compound, symmetry, case, functional, result
Pb₃Sn₂Se₄Te, R3m, applied [0001]–[11̄00] shear of +6.75%, DFT (LDA), energy relative to the unstrained cell 20.01 meV/atom; shear stress 3.440 GPa
YMoN₃, Ama2, +1.5% biaxial strain parallel to (010), DFT-PBEsol, "energy relative to the unstrained cell 4.793 meV/atom; mean in-plane stress, positive in tension 3.505 GPa"
Ge₃O₄, P2₁/c, +1.5% uniaxial strain parallel to [001], r2SCAN+rVV10, "energy relative to the unstrained cell 1.259 meV/atom; uniaxial stress, positive in tension 2.206 GPa"
Mg₂AgGaSe₄, I4̄2m, applied [100]–[001] shear of +1.12%, DFT-PBEsol, energy relative to the unstrained cell 0.216 meV/atom; shear stress 0.245 GPa